First-principles data

Formula & Space group & Case & Functional & Remark & Substitution energy [eV] \\
\hline
LaFe4P12 & Im-3 & S substituting for P, 1 in 24 & r²SCAN & doubtful: it includes the strain energy of another functional's geometry & -0.51 \\
β-AgI & P63mc & bromine at the iodine position, 1 of 18 replaced & LDA & doubtful: it includes the strain energy of another functional's geometry & -0.06 \\
GaSb & R3m & Hg substituting for Ga, under -1.5% of biaxial strain in the (111) plane, 1 in 16 & PET-OMat-S (machine-learned potential) & - & 0.74 \\
YSc2AlN4 & Pmmm & S substituting for N (next to 2 Al and 4 Sc), 1 in 16 & PBEsol & doubtful: it includes the strain energy of another functional's geometry & 1.01 \\
CaB3C3 & R3m & Ce substituting for Ca, 1 in 4 & PBEsol & - & -0.99 \\
C5Si & P3m1 & aluminum at the carbon position (site 5 of 5), +0.75% (0001) biaxial strain ({111} of the parent cubic lattice), 1 out of 45 replaced & SevenNet-0 (machine-learned potential) & - & 1.20 \\
TiMoAl6 & C2/m & tin at the aluminum position (next to 8 Al, 3 Mo and 1 Ti), 1 of 18 replaced & PET-OMAD-S (machine-learned potential) & - & 0.89 \\
K2CdSe2O6 & R-3m & aluminum at the selenium position, 1 of 8 replaced & r²SCAN & doubtful: two programs disagree under PBEsol & -1.86 \\
4H-SiC & P63mc & Ga substituting for Si (site 2 of 2), 1 in 16 & PET-OMat-S (machine-learned potential) & - & 2.32 \\
Cu2Al3 & P-3m1 & indium at the copper position, 1 of 12 replaced & WC & doubtful: it includes the strain energy of another functional's geometry & 2.40 \\
Cd3Hg3SSe5 & P3m1 & tellurium at the selenium position (site 3 of 5), 1 of 15 replaced & vdW-DF & doubtful: it includes the strain energy of another functional's geometry & 0.49 \\
Al3P2As & P1 & Se substituting for As (site 1 of 2), 1 in 4 & SevenNet-0 (machine-learned potential) & - & -0.56 \\
BAs & - & oxygen at the arsenic position in a sheet, 1 of 16 replaced & PBE & doubtful: it includes the strain energy of another functional's geometry & 0.08 \\
Ag5Pb2O6 & P-31m & Na substituting for Ag (3-fold site), 1 in 10 & rev-vdW-DF2 & doubtful: it includes the strain energy of another functional's geometry & -2.32 \\
Ta2Ga3 & P4/m & mercury at the gallium position (next to 4 Ga and 8 Ta), 1 of 18 replaced & LDA & doubtful: it includes the strain energy of another functional's geometry & 0.05 \\
IrPtSi2 & P21/m & silver at the iridium position, 1 of 8 replaced & PBEsol & - & 2.32 \\
Ta6In5 & P63/mmc & Pb substituting for In (next to 9 Ta), 1 in 20 & PBE & - & 0.66 \\
BaScGeH & P-6m2 & Cs substituting for Ba, 1 in 8 & MACE-MPA-0 (machine-learned potential) & - & 2.03 \\
CoNi3Si2 & Pmc21 & arsenic at the silicon position (next to 4 Co and 6 Ni), 1 of 8 replaced & r²SCAN & - & 1.17 \\
ZrMo2 & I41/amd & Nb substituting for Zr, under -0.8% of biaxial strain in the (001) plane, 1 in 8 & rev-vdW-DF2 & doubtful: it includes the strain energy of another functional's geometry & 0.64 \\
Ba3W2O9 & R-3c & Pb substituting for Ba, 1 in 6 & r²SCAN & doubtful: it includes the strain energy of another functional's geometry & 4.67 \\
SnGe2 & P3m1 & indium at the tin position (site 2 of 2), 1 of 8 replaced & PBEsol & - & 0.28 \\
Cu2S & I41/amd & chlorine at the sulfur position, doped at 1 in 8, biaxially strained by +0.75% in the (001) plane & PBEsol & - & 1.07 \\
LiCuO & I4/mmm & Zn substituting for Li, 1 in 12 & PBE & - & 2.92 \\